{"compound": "O-site N with added H close to the a-HfO2/a-InGaZn4O7 interface", "system": "0.5 Å into the amorphous InGaZn4O7 from interface 1", "method": "DFT-r2SCAN", "remark": "one site in one model; shallow levels aren't counted; the passivant doesn't stay bonded at the defect; a nearby site is lower; a lower state of another sort isn't counted; includes a wider rearrangement of the stack; a more oxidized form may be more stable; its depth differs with its charge", "stable charge state at the VBM of amorphous InGaZn4O7 [e]": 6}
{"compound": "a-InGaZnO4 (low density, 5.53 g/cc)", "system": "O atom (bonded to 1 In and 2 Ga; 2.84 Å from the defect) at interstitial H (charge +1; as a hydroxyl; nearest metals In at 2.7 Å, In at 2.8 Å, In at 3.0 Å, Ga at 3.2 Å and Ga at 3.3 Å)", "method": "DFT-r2SCAN", "remark": "such values missed their lab check; a learned potential made the glass; includes a lasting rearrangement of the glass", "¹⁷O quadrupole coupling C_Q (eQV_zz/h) [MHz]": 5.22, "EFG asymmetry parameter η": 0.37}
{"compound": "NbN", "space_group": "P-6m2, hexagonal", "system": "diffusion of interstitial Cl, at rest Cl takes a site of N and pushes that atom out, at the highest saddle for diffusion in three dimensions, Cl next to 1 N and 1 Nb, host N displaced off the lattice sites", "method": "DFT-r2SCAN", "remark": "rough, from a coarse k-mesh", "relaxation volume [Å3]": 19.7}
{"compound": "bare monoclinic ZrO2(001)", "system": "ordered monolayer of the amine C4H11N (R-NH2 → RNH2*, R = butyl), 2.48 molecules per nm², 2 per cell", "method": "rev-vdW-DF2", "remark": "includes a rearrangement of the surface", "number of gauche dihedrals in the tail chains [per cell]": 0, "mean number of adsorbate–substrate bonds [per molecule]": 1, "average adsorbate–substrate bond length d(N–Zr) [angstrom]": 2.37}
{"compound": "SiH2I2* → SiH2I* + I* on NiSi2(111), Si-terminated, 5.2 CH2CHCH2 nm⁻² precoverage", "system": "1.15 nm² cell", "method": "harmonic transition-state theory on RPBE//rev-vdW-DF2", "remark": "the surface itself rearranges; the layer has a lower arrangement that the search missed; the barrier may be too high, as the path starts above the reactants' lowest state; the layer rearranges into a higher form than its reference, and a lower one may exist; the search may have missed a lower arrangement of the layer; only an estimate, as no saddle converged; the reactant is unbound in this method, so this means little", "log10(kf/s⁻¹) at 200 °C": -16.1, "log10(kf/s⁻¹) at 300 °C": -11.1, "log10(kf/s⁻¹) at 400 °C": -7.6}
{"compound": "the second transition state in the aqueous cleavage of the Si-O bond of Si(OH)2-O in the ring Si(OH)2O(SiH2O)2 (a cluster model of strained SiO2) by HF with HCl", "system": "3 further explicit waters, etchant at 1 mol/L, its parts already together, associative path; at this point: H transfer", "method": "B3LYP-D4/C-PCM", "remark": "the vibrations don't confirm a saddle", "d(Si–O) for the bond to the leaving group [angstrom]": 1.778}
{"compound": "amorphous In-Ga oxide (In:Ga = 3:1)", "system": "O atom (neighbours In at 2.02 Å (which has 4 O), In at 2.10 Å (5 O), In at 2.12 Å (6 O); 3.16 Å from the defect) at an O vacancy (charge +2; the missing O was bonded to 2 In and 1 Ga; nearest metals Ga at 2.1 Å, In at 2.5 Å, In at 2.7 Å, In at 3.1 Å and In at 3.2 Å)", "method": "HSE06 on r²SCAN geometries", "remark": "such values missed their lab check; a learned potential made the glass", "¹⁷O quadrupole coupling C_Q (eQV_zz/h) [MHz]": 3.63, "EFG asymmetry parameter η": 0.70}
{"compound": "reaction Ir(MeCp)(cod)* → Ir(cyclo[CCH2CH2CHCHCH2CH2CH])(MeCp)* + H* on Ir(111) precovered with 3.7 NH per nm²", "system": "1.61 nm² cell, cod: 1,5-cyclooctadiene", "method": "harmonic transition-state theory on RPBE//rev-vdW-DF2", "remark": "the layer has a lower arrangement that the search missed; the search may have missed a lower arrangement of the layer; any barrier to entering the layer is left out; may be too fast, as any rise to the separated fragments isn't counted", "log10 γ (reaction probability per gas-phase collision with the surface, no blocking by the layer, 300 °C)": -22.0}